{"formula": "SrSiN2", "sg": "R-3m", "xc": "r2SCAN", "magnetization M [Bohr magnetons per atom]": 0.0}
{"formula": "monoclinic MgSbS₂Br", "sg": "#12", "xc": "rev-vdW-DF2", "magnetization M [Bohr magnetons per atom]": 0.0}
{"formula": "tetragonal Tm₄Pt₁₇Al₃", "sg": "#123", "xc": "r2SCAN", "remark": "4f moments left out", "magnetization M [Bohr magnetons per atom]": 0.0}
{"formula": "rhombohedral GaO(OH)", "sg": "#160", "xc": "PBEsol", "magnetization M [Bohr magnetons per atom]": 0.0}
{"formula": "cubic NbFeAs", "sg": "#216", "xc": "r2SCAN", "magnetization M [Bohr magnetons per atom]": 0.0}
{"formula": "tetragonal BaBiSb₂", "sg": "#123", "xc": "r2SCAN+rVV10", "magnetization M [Bohr magnetons per atom]": 0.0}
{"formula": "monoclinic LaTiNbO₆", "sg": "#9", "xc": "r2SCAN", "magnetization M [Bohr magnetons per atom]": 0.0}
{"formula": "rhombohedral LaCo₄Ge₃P₉", "sg": "#146", "xc": "r2SCAN", "magnetization M [Bohr magnetons per atom]": 0.0}
{"formula": "orthorhombic Ca₂SnO₄", "sg": "#55", "xc": "HSE06", "magnetization M [Bohr magnetons per atom]": 0.0}
{"formula": "NaSrSCl", "sg": "P4/mmm", "xc": "optB86b-vdW", "magnetization M [Bohr magnetons per atom]": 0.0}
{"formula": "Zn6Ge3Se5S7", "sg": "Cm", "xc": "r2SCAN", "magnetization M [Bohr magnetons per atom]": 0.0}
{"formula": "CaTiO3", "sg": "R3c", "xc": "PBEsol", "magnetization M [Bohr magnetons per atom]": 0.0}
{"formula": "orthorhombic Y₃ZrH₁₂", "sg": "#44", "xc": "r2SCAN", "magnetization M [Bohr magnetons per atom]": 0.0}
{"formula": "Li3LaSb2", "sg": "P-3m1", "xc": "r2SCAN+rVV10", "magnetization M [Bohr magnetons per atom]": 0.0}
{"formula": "orthorhombic TiO(OH)₂", "sg": "#46", "xc": "r2SCAN+D4", "magnetization M [Bohr magnetons per atom]": 0.0}
{"formula": "cubic PbBr₂", "sg": "#225", "xc": "optB86b-vdW", "magnetization M [Bohr magnetons per atom]": 0.0}
{"formula": "monoclinic LiV₂O₆H", "sg": "#13", "xc": "r2SCAN+rVV10", "magnetization M [Bohr magnetons per atom]": 0.0}
{"formula": "rhombohedral K₂Ba₂Pt", "sg": "#166", "xc": "r2SCAN", "magnetization M [Bohr magnetons per atom]": 0.0}
{"formula": "trigonal NaZn₃ScS₅", "sg": "#164", "xc": "r2SCAN", "magnetization M [Bohr magnetons per atom]": 0.0}
{"formula": "Ti3TlC", "sg": "Pm-3m", "xc": "PBEsol", "magnetization M [Bohr magnetons per atom]": 0.0}
{"formula": "anti-PbCl2-type Cs₂S", "xc": "r2SCAN+rVV10", "magnetization M [Bohr magnetons per atom]": 0.0}
{"formula": "Rb2LiIrH6", "sg": "Fm-3m", "xc": "r2SCAN+rVV10", "magnetization M [Bohr magnetons per atom]": 0.0}
{"formula": "scheelite SrWO₄", "sg": "#88", "xc": "r2SCAN", "magnetization M [Bohr magnetons per atom]": 0.0}
{"formula": "Mo", "sg": "P63/mmc", "xc": "r2SCAN", "magnetization M [Bohr magnetons per atom]": 0.0}